Simulation summary

isolated neutral Se–Se atom pair, zero of energy at infinitely separated atoms, lowest electronic state obtained; scalar-relativistic Hartree-Fock (remark: not checked against measurements); interaction energy at a separation of 1.2 Å: 58.77 eV; interaction energy at a separation of 1.3 Å: 37.95 eV; interaction energy at a separation of 1.4 Å: 23.77 eV; interaction energy at a separation of 1.5 Å: 14.21 eV; interaction energy at a separation of 1.6 Å: 7.863 eV; interaction energy at a separation of 1.8 Å: 1.205 eV
amorphous Al$_{2}$O$_{3}$ with a surface OH density of 7.2 nm⁻², Cl atom (in Cl3Hf; bonded to Hf; Cl-Hf 2.36 Å) of the adsorbed product of the step O-H* + HfCl4 → O-HfCl3* + HCl, coverage 0.90 × 10¹⁴ cm⁻²; PBEsol ΔSCF on r²SCAN+rVV10 geometries (remark: its lab check passed, but had no case like this; one small patch, and a learned potential made the glass; the surface is metastable, as it has a lower form; the product may have lower forms); Cl 2p3/2 binding energy (referenced to the vacuum level of the adsorbate-free surface, calibrated to one measured line): 203.32 eV
amorphous InGaZnO4 (cooled at 270 K/ps), interstitial H (charge 0; as H on metal; nearest metals Zn at 1.8 Å, In at 2.1 Å, In at 2.7 Å, Ga at 3.2 Å and In at 3.5 Å); LAK on r²SCAN geometries (remark: not checked against measurements; a learned potential made the glass; the structure isn't a minimum in HSE06; this form is never the stable one in HSE06); root-mean-square width of the entire electron spin resonance spectrum arising from indium, gallium and hydrogen hyperfine interactions: 28.1 mT; overall ESR hyperfine broadening from In, Ga and H nuclei (standard deviation σ, single dominant nucleus excluded): 14.9 mT; unpaired-spin participation ratio relative to the cell size (about 170 atoms): 0.049
zinc-blende Si$_{0.5}$Ge$_{0.5}$ (#216), H interstitial neighboring an O interstitial ($\mathrm{H_{i}}$–$\mathrm{O_{i}}$), an ordered alloy, charge 0, spin 1/2, about Cs symmetry, nucleus: Ge with 3 Si at 2.38 to 2.39 Å and 1 O at 2.60 Å, with the most spin; r²SCAN on HSE06 geometries (remark: this charge is never the stable one; the isotropic part lacks core polarization); ⁷³Ge isotropic HF parameter a: -107 MHz; ⁷³Ge anisotropic hf coupling A$_{aniso}$ (A∥ = A$_{iso}$ + 2A_aniso): -22.3 MHz
reaction Ni(acac)2* + H* → Ni(acac)* + Hacac* on Al/Ni-terminated NiAl(110), Hacac: acetylacetone (enol), acac: acetylacetonate; harmonic transition-state theory on rev-vdW-DF2 (remark: this method missed its lab check on barriers; only an estimate, as no saddle converged); log10(k$_{f}$/s⁻¹) at 200 °C, per site at unit coverages: 2.8; log10(k$_{f}$/s⁻¹) at 300 °C, per site at unit coverages: 4.5; log10(k$_{f}$/s⁻¹) at 400 °C, per site at unit coverages: 5.7; log10 of the backward rate constant in site⁻¹ s⁻¹ at 300 °C and unit coverages: 8.5
twin boundary in TaN (WC-type, twin plane (31$\bar{4}$2)); LAK + Landauer transport (remark: the same calculation in r2SCAN missed its lab check on pure metals' clean boundaries; a lower structure may exist; sensitive to the cell, as the crystal has few channels); resistance-area product: 152 fΩ m²; average reflection probability R: 80.6 %; Landauer conductance divided by cross-sectional area: 0.005289 ×10¹⁵ S/m²
Ru(OH) adsorbate on RuAl(100), Al-terminated; rev-vdW-DF2; total net Bader charge summed over the adsorbate atoms: -2.14 e; adsorption-induced work function change at a coverage of one adsorbate per 1.07 nm²: 0.93 eV; harmonic ν$_{max}$ of the adsorbate: 3668 1/cm
cubic YAg (#221), relaxed using the r2SCAN functional; LAK + Boltzmann transport with a constant mean free path (remark: the same calculation in r2SCAN missed its lab check); 1/(e·abs(mean R$_{H}$)) at 295 K: 6.13 ×10²² cm⁻³; μ$_{H}$(295 K) per nm of mean free path: 0.825 cm²/Vs
monoclinic zirconia (#14), Si-for-Zr substitution (SiZr), total spin moment of 1 μB in the -1 charge state and 0 μB in the -2 charge state; r2SCAN meta-GGA (remark: a lower electronic state was found; one charge would lose its carrier to a band; the host also self-traps holes; such values missed their lab check); PL FWHM (0 K, hole capture, initial charge -2): 0.59 eV
cubic Al$_{3}$Sc (scandium trialuminide) (#221), freestanding 1.89-nm-thick (111)-oriented thin film, thickness: 8 atomic layers, adsorbate: N (ordered, top side only), coverage: 3.5 atoms/nm²; r2SCAN meta-GGA; optimized spacing between layers 1 and 2, counted from the top surface: 2.538 Å; optimized spacing between layers 2 and 3, counted from the top surface: 2.381 Å; optimized spacing between layers 3 and 4, counted from the top surface: 2.368 Å
YCuPb (P63mc), r2SCAN structure; LAK + Boltzmann transport with a constant mean free path (remark: the same calculation in r2SCAN missed its lab check; the mean Hall coefficient's sign depends on the scattering that is assumed; so anisotropic that a polycrystal's value can lie far from the mean); ordinary Hall coefficient R$_{0}$ at 295 K in a weak field parallel to a (negative for electron-like carriers): -34.3 ×10⁻¹⁰ m³/C; R$_{H}$ (ordinary, B → 0, B ∥ c, T = 295 K, negative if electron-like): 7.53 ×10⁻¹⁰ m³/C; low-field ordinary Hall constant at 295 K, averaged over field directions (positive if hole-like): -20.4 ×10⁻¹⁰ m³/C
C$_{2}$H$_{2}$ on Si-terminated RhSi(011) in the MnP structure, indexed with b < a < c; optB88-vdW//rev-vdW-DF2 (remark: the same calculation in rev-vdW-DF2 missed its lab check); adsorption energy E$_{ads}$ (negative = bound): -2.14 eV; ΔE$_{form}$ (ref. CH$_{4}$(g) and H$_{2}$(g)): 2.29 eV
OH-terminated amorphous SiO$_{2}$ (4.1 OH nm⁻²), (cyclopentadienyl)tris(dimethylamido)hafnium adsorbed on a full inhibitor layer of benzotriazole (bound by benzotriazole + OH* → C6H4N3* + H2O; 2.1 per nm²), at a gas pressure of 10 Pa, in a 1.45 nm² simulation cell; transition-state theory on HSE06-D3(BJ)//r²SCAN+rVV10 (remark: not checked against measurements; one patch of a glass that a learned potential made; the slab has a lower form; with estimated vibrations); log10 of the equilibrium fractional coverage by the intact molecule at 250 °C, ignoring reactions: -5.7
reaction Ti(N(CH3)2)* → Ti(CH3NCH2)* + H* on N/Ti-terminated TiN(100); rev-vdW-DF2 (remark: this method puts whole depositions too far uphill); reaction energy for separately adsorbed reactants and products: 0.60 eV
Si guest atoms at the symmetric (11$\bar{2}$2)[1$\bar{1}$00] tilt boundary of hcp Ru, replacing Ru, 1.06 solute atoms per nm²; LAK + Landauer transport (remark: the same calculation in r2SCAN missed its lab check on pure metals' clean boundaries; may not be converged); Δγ$_{GB}$ (specific resistance change from the clean GB): 0.089 fΩ m²; resistance-area product: 0.482 fΩ m²; average reflection probability R: 44.8 %; Landauer conductance divided by cross-sectional area: 0.9295 ×10¹⁵ S/m²
the gas-phase dissociation SBr → S + Br; ωB97M-V//ωB97X-D3(BJ) (remark: not checked against measurements); bond dissociation energy D_0: 2.50 eV